| Formula | System | Theory | Remark | Result |
|---|---|---|---|---|
| clean (0001) facet of Ru | reaction [C4H10O3P]H* + Hf(NEtMe)4 → [C4H10O3P]Hf(NEtMe)3* + HNEtMe (Hf(NEtMe)4 = tetrakis(ethylmethylamido)hafnium) at a full inhibitor layer of butylphosphonic acid (bound by BuPO3H2 → PC4H10O3* + ½ H2; 5.7 per nm²), less one molecule per cell,, surface cell area 1.57 nm², p = 10 Pa | transition-state theory on optB88-vdW//r²SCAN+rVV10 | not checked against measurements; a chelated product may be lower; a higher saddle may lie on the way; a product has no bond to the surface, and might desorb; from a constrained structure, not a true saddle; the reference layer relaxed to a lower form; the separated products may be too high; with estimated vibrations | log10 of the net rate per site in s⁻¹, ignoring competing reactions (150 °C) -17.7; log10 of the net rate per site in s⁻¹, ignoring competing reactions (250 °C) -15.7; log10 of the net rate per site in s⁻¹, ignoring competing reactions (350 °C) -14.2 |
| bare W(110) | reaction Mo(NMe2)4 → Mo(NMe2)3* + NMe2* (Mo(NMe2)4 = tetrakis(dimethylamido)molybdenum) at a full inhibitor layer of (dimethylamino)trimethylsilane (bound by SiMe3(NMe2) → SiC5H14N* + ½ H2; 2.0 per nm²), less one molecule per cell,, 1.48 nm² cell, gas at 10 Pa | transition-state theory on rev-vdW-DF2//r²SCAN+rVV10 | not checked against measurements; the product can fall back, so it assumes a further step that takes 1 s; with estimated vibrations | log10 of the net rate per site in s⁻¹, ignoring competing reactions (150 °C) -2.6; log10 of the net rate per site in s⁻¹, ignoring competing reactions (250 °C) -1.9; log10 of the net rate per site in s⁻¹, ignoring competing reactions (350 °C) -1.4 |
| amorphous Si3N4 with 4.3 NH2 and 4.3 NH per nm² | reaction N-H* + HfCp(NMe2)3 → N-Hf(C5H5)(NMe2)2* + HNMe2 (HfCp(NMe2)3 = (cyclopentadienyl)tris(dimethylamido)hafnium) at a full inhibitor layer of acetic acid (bound by AcOH + NH2* → C2H3O2* + NH3; 4.3 per nm²), 1.16 nm² cell, gas at 10 Pa | transition-state theory on rev-vdW-DF2//r²SCAN+rVV10 | not checked against measurements; a spectator ligand has slipped on or left its metal; from a constrained structure, not a true saddle; its edge-sharing tetrahedra may be unusually reactive; one patch of a glass that a learned potential made; the slab has a lower form; with estimated vibrations | log10 of the net rate per site in s⁻¹, ignoring competing reactions (150 °C) -25.1; log10 of the net rate per site in s⁻¹, ignoring competing reactions (250 °C) -21.1; log10 of the net rate per site in s⁻¹, ignoring competing reactions (350 °C) -18.4 |
| amorphous SiO2 surface with an OH density of 4.1 nm⁻² | reaction Ru(chd)(CO)3 → Ru(chd)(CO)2* + CO (Ru(chd)(CO)3 = tricarbonyl(1,3-cyclohexadiene)ruthenium) at a full inhibitor layer of acetic acid (bound by AcOH + OH* → C2H3O2* + H2O; 3.4 per nm²), less one molecule per cell,, surface cell area 1.45 nm², p = 10 Pa | transition-state theory on optB88-vdW//r²SCAN+rVV10 | not checked against measurements; one patch of a glass that a learned potential made; the slab has a lower form; with estimated vibrations | log10 of the net rate per site in s⁻¹, ignoring competing reactions (150 °C) -8.1; log10 of the net rate per site in s⁻¹, ignoring competing reactions (250 °C) -6.6; log10 of the net rate per site in s⁻¹, ignoring competing reactions (350 °C) -5.5 |
| amorphous Al2O3 surface with an OH density of 7.2 nm⁻² | reaction [CH3O3S]* + Mo(CO)6 → [CH3O3S]Mo(CO)5* + CO at a full inhibitor layer of methanesulfonic acid (bound by MeSO3H + OH* → CH3SO3* + H2O; 3.6 per nm²), less one molecule per cell,, surface cell area 1.11 nm², p = 10 Pa | transition-state theory on rev-vdW-DF2//r²SCAN+rVV10 | not checked against measurements; one patch of a glass that a learned potential made; the slab has a lower form; with estimated vibrations | log10 of the net rate per site in s⁻¹, ignoring competing reactions (150 °C) -11.1; log10 of the net rate per site in s⁻¹, ignoring competing reactions (250 °C) -9.0; log10 of the net rate per site in s⁻¹, ignoring competing reactions (350 °C) -7.4 |
| amorphous HfO2 with 6.7 OH per nm² | reaction O-H* + Ti(NMe2)4 → O-Ti(NMe2)3* + HNMe2 (Ti(NMe2)4 = tetrakis(dimethylamido)titanium), 1.19 nm² cell, gas at 10 Pa | transition-state theory on ωB97M-V//r²SCAN+rVV10 | r2SCAN+rVV10 missed its lab check on sticking probabilities; includes a rearrangement of the surface; one patch of a glass that a learned potential made; other bonds change too | log10 of the net rate per site in s⁻¹, ignoring competing reactions (150 °C) 4.2; log10 of the net rate per site in s⁻¹, ignoring competing reactions (250 °C) 4.2; log10 of the net rate per site in s⁻¹, ignoring competing reactions (350 °C) 4.1; log10 of the net rate per site in s⁻¹, ignoring competing reactions (450 °C) 3.9 |